formula, symmetry, system, method, remark, result
Co5NiB2, Pmn21, -, PBEsol+DMFT, -, highest long-lived on-site d-electron moment in the paramagnetic (PM) phase 0.516 Bohr magnetons; largest instantaneous d-shell moment m_inst 1.513 Bohr magnetons
NaCuF3(001) slab, Pnma, 8.1 Å film, HSE06, -, E_vac − E_CBM 4.00 eV
LaPtAs, P63/mmc, -, optB88-vdW, -, DOS within ~0.4 eV of E_F 0.367 states/eV per atom
BaTiNiP2, I-4m2, "point defect Ti(Ni)⁰, 25-atom cell, from the pure elements", LDA, doubtful: it includes the strain energy of another functional's geometry, defect formation energy 0.21 eV
CdGeN2, -, "(010) film, about 14 Å thick (on the ordered crystal's own axes), with Hg for the outermost Cd", HISS, -, calculated electronic band gap 2.75 eV
ZrTaSn2Se8, P2/m, "two-dimensional (2D) nanosheet, 2 layers", r²SCAN+D3(BJ), "doubtful: the cells may differ in a second way, such as a distortion that only some of them made, so their differences needn't come from the stated change", work function 5.57 eV
Zr2NiGe2, C2/m, -, r2SCAN, -, cell volume per atom 16.8 Å^3/atom
SrAl2Se4, Cccm, -, M06-SX, -, calculated maximum gap around the Fermi energy 4.219 eV; calculated HOMO-LUMO gap 4.219 eV
MgNbCo2, Fm-3m, "(110) surface, 10.6 Å film", r²SCAN+rVV10, -, surface formation energy 2.39 J/m^2
RuNi2Al3, P-3m1, -, optB88-vdW, -, DOS within ~0.4 eV of E_F 0.511 states/eV per atom
WVO4(010) slab, Pbcn, 11.0 Å film, r2SCAN, not the ground state, E_vac − E_CBM 4.88 eV
tetragonal PbTiO3, -, "titanium-site vanadium, 1 in 8", r2SCAN, -, "lattice parameter along the a axis 3.833 angstrom; lattice constant c 4.522 angstrom; ⟨d_NN⟩ (dopant site, 5-fold coordination) 1.904 angstrom; ΔV_atom/V_atom 0.309 %"
tetragonal BaO2, I4/mmm, "point defect Sc(Ba), 5% Sc", r²SCAN+D3(BJ), -, total spin magnetic moment of the cell 1 Bohr magnetons; max. atomic spin moment m_s 0.679 Bohr magnetons
PtIn5(100) slab, I4/mcm, 7.0 Å film, PBEsol, -, DOS within ~0.2 eV of E_F 0.506 states/eV per atom
CaMgAl, P-62m, "(10-10) surface, 6.8 Å film", PBEsol, -, work function 3.02 eV
ScNi2Ge2(100) slab, I4/mmm, 5.8 Å film, r²SCAN+rVV10, doubtful: it includes the strain energy of another functional's geometry, surface formation energy 1.91 J/m^2
Cd5HgTe6, C2, -, PBEsol, -, effective mass of electrons 0.03 mₑ
LiUN2(001) slab, I4_1/amd, 5.5 Å film, LDA, -, work function 2.16 eV
Pd5Ag7, C2/m, -, EAM (force field), -, bulk modulus 129 GPa
NbMoAg2Al4, Pmm2, "point defect Mo(Al)⁰ (site 4 of 4), 32-atom cell, from the pure elements", HSE06, doubtful: it includes the strain energy of another functional's geometry, defect formation energy 0.33 eV
Bi2Sb2S2Te3Se, Cm, -, SCAN, doubtful: it includes the strain energy of another functional's geometry, formation energy from the elements -0.16 eV/atom
HfZr5Ga2O2, Amm2, -, SOGGA, -, cell volume per atom 16.3 Å^3/atom
MoGeSi(100) slab, P4/nmm, 5.1 Å film, HSE06, -, DOS within ~0.2 eV of E_F 0.397 states/eV per atom
δ-Y4Zr3O12, -, -, SevenNet-0+D3(BJ) (machine-learned potential), -, shear modulus (VRH average) 73.75 GPa; aggregate Young's modulus Y (VRH) 186.6 GPa; elastic stiffness coefficient c11 314.9 GPa; elastic stiffness coefficient c12 149.5 GPa; elastic stiffness coefficient c13 92.12 GPa; elastic stiffness coefficient c33 110.4 GPa